Zr-Ti-Al compound Zr$_2$Ti$_3$Al (P$\bar{6}$2c, No. 190), neutral Ti-on-Zr antisite (TiZr), 36-site supercell | DFT-r2SCAN | DOS near E$_F$ (about ±0.4 eV): 1.112 states/eV per atom
barium strontium manganese oxide BaSrMnO$_4$ (I4mm, No. 107), Mn-site Al (AlMn), 1 out of 4 | DFT-r2SCAN | total magnetization of the cell: 2 Bohr magnetons | maximum atom-resolved spin moment: 2.573 Bohr magnetons
magnesium silicide Mg$_9$Si$_5$ (P6$_3$/m, No. 176), Mg-site Sn (SnMg) (4-fold site), 1 out of 18 | DFT-PBEsol | DOS near E$_F$ (about ±0.4 eV): 0.231 states/eV per atom
Sr-Mg-Rh compound SrMgRh$_4$ (F$\bar{4}$3m, No. 216), neutral vacancy on the Rh sublattice (VRh), 24-site supercell | DFT-r2SCAN | average outward breathing displacement of the defect's nearest neighbours: 0.075 Å | maximum change in position of a host atom: 0.190 Å
YRhZn (P-62m), (10-10) surface, 18.3 Å film | DFT-r2SCAN | mean nearest-neighbor separation: 2.694 Å | extent of the slab's atomic coordinates along the surface normal: 16.99 Å | minimum distance between any two atoms: 2.541 Å
Mg-Ir-Zn compound MgIrZn (Imma, No. 74) | DFT-PBEsol | formation energy from the elements: -0.3 eV atom⁻¹
potassium tantalum oxide KTaO$_3$ (C2/m, No. 12), Ta-site Ge (GeTa), 1 out of 6 | DFT-PBEsol | substitutional energy: 6.6 eV
Ta-Co-Al compound TaCo$_6$Al$_5$ (Cmmm, No. 65) | DFT-r2SCAN | DOS near E$_F$ (about ±0.4 eV): 0.398 states/eV per atom | spin polarisation in the vicinity of the Fermi level: 45.46 % | maximum atom-resolved spin moment: 0.630 Bohr magnetons
NaLiPbGeCl$_6$ (R3, No. 146) | rVV10 | theoretical bandgap: 3.3 eV
palladium bismuth selenide Pd$_5$BiSe$_2$ (I4/mmm, No. 139) | rVV10 (remark: without LO-TO splitting) | maximum zone-center phonon frequency (no LO-TO splitting): 195 cm-1
Ti-Ga compound Ti$_2$Ga$_3$ (P4/m, No. 83), (110) face, 4.4-Å-thick slab | BEEF-vdW | workfunction: 3.9 eV
La2Pd6BSn (C2/m) | DFT-PBEsol | DOS near E$_F$ (about ±0.4 eV): 0.470 states/eV per atom
palladium tin selenide PdSnSe$_2$ (R$\bar{3}$m, No. 166), (11$\bar{2}$0) face, 3.9-Å-thick slab | DFT-PBEsol | DOS near E$_F$ (about ±0.2 eV): 0.491 states/eV per atom
Li$_2$La$_4$AgAuO$_4$Se$_4$ (I$\bar{4}$2m, No. 121) | DFT-PBEsol | conduction-band effective mass: 0.27 mₑ
Ba2CaRuO6 (Fm-3m) | DFT-r2SCAN (remark: not the ground state) | unit cell dimension a: 8.343 Å | density ρ: 5.853 g/cm3 | mean nearest-neighbor separation: 2.156 Å | minimum distance between any two atoms: 1.913 Å
chalcostibite CuSbS$_2$ | DFT-HSE06 | theoretical largest gap near E$_F$: 1.669 eV | theoretical gap between the highest occupied and lowest unoccupied levels: 1.669 eV; vs experiment: band gap 1.5 eV (direct, p-type)
scandium nickel gallium germanide Sc$_2$Ni$_4$GaGe$_3$ (P$\bar{4}$m2, No. 115), Ge-site In (InGe) (4-fold site), 1 out of 12 | DFT (LDA) | DOS near E$_F$ (about ±0.4 eV): 0.657 states/eV per atom
Cu$_4$Si$_2$TeSe$_5$ (P1, No. 1) | DFT-r2SCAN | conduction-band effective mass: 0.11 mₑ
lanthanum bismuth telluride LaBiTe (Pnma, No. 62), (100) face, 8.0-Å-thick slab | r2SCAN+SOC | γ$_{surf}$: 0.9 J m⁻²
Co2P2O7 (P21/c), (010) surface, 14.5 Å film | HISS (remark: not the ground state) | ionisation energy: 8.7 eV
Y-Sc compound YSc$_4$ (I4/m, No. 87), (110) face, 5.2-Å-thick slab | DFT-PBEsol | γ$_{surf}$: 1.4 J m⁻²
hafnium zirconium niobium sulfide Hf$_2$ZrNb$_2$S$_{10}$ (P3m1, No. 156), neutral vacancy on the S sublattice (VS) (site 9 of 10), 45-site supercell | rVV10 | DOS near E$_F$ (about ±0.4 eV): 0.326 states/eV per atom
copper zinc tin sulfide Cu$_2$ZnSnS$_4$ (I$\bar{4}$, No. 82), Zn-site As (AsZn), 1 out of 4 | r2SCAN+rVV10 | substitutional energy: 3.8 eV
Ca-Pb-Ag-Bi compound Ca$_3$PbAg$_4$Bi$_4$ (Cm, No. 8) | WC (remark: doubtful: it includes the strain energy of another functional's geometry) | formation energy from the elements: -0.4 eV atom⁻¹